Co1 Rh5 (P-3m1, trigonal), (10-10) face, film 9.2 angstroms in thickness by DFT-PBEsol => surface energy 2.74 J/m2
V3C2 (Cmcm), (010) surface, 13.9 Å film by r2SCAN+rVV10 => surface energy 4.29 J/m2
Sr3InAlSi2 (Imm2), (100) surface, 8.5 Å film by DFT-PBEsol => surface energy 0.94 J/m2
SrAl2H2 (P-3m1), (11-20) surface, 13.5 Å film by DFT-PBEsol => surface energy 1.17 J/m2
Ga1 Mg4 Sn1 (P4/mmm, tetragonal), (101) face, film 3.8 angstroms in thickness by r2SCAN+D3(BJ)-ATM => surface energy 0.71 J/m2
C1 Ge1 Si6 (R3m, rhombohedral), (11-20) face, film 9.2 angstroms in thickness by BLYP (remark: doubtful: it includes the strain energy of another functional's geometry) => surface energy 1.04 J/m2
Os2 Pu1 Si2 (I4/mmm, tetragonal), (100) face, film 8.2 angstroms in thickness by DFT-r2SCAN (remark: doubtful: it includes the strain energy of another functional's geometry) => surface energy 2.41 J/m2
As2 La1 (P21/c, monoclinic), (010) face, film 13.7 angstroms in thickness by rev-vdW-DF2 (remark: doubtful: it includes the strain energy of another functional's geometry) => surface energy 0.95 J/m2
Nb1 Pt2 (I4/mmm, tetragonal), (110) face, film 9.6 angstroms in thickness by DFT-PBEsol => surface energy 1.94 J/m2
MgHgO2 (C2/c), (001) surface, 10.7 Å film by r2SCAN-L (remark: doubtful: it includes the strain energy of another functional's geometry) => surface energy 0.38 J/m2
Li1 O4 P1 Zn1 (I-4, tetragonal), (100) face, film 7.1 angstroms in thickness by optB88-vdW (remark: doubtful: it includes the strain energy of another functional's geometry) => surface energy 0.92 J/m2
Au8Sb (I4/mmm), (110) surface, 12.6 Å film by r2SCAN+SOC (remark: doubtful: it includes the strain energy of another functional's geometry) => surface energy 1.13 J/m2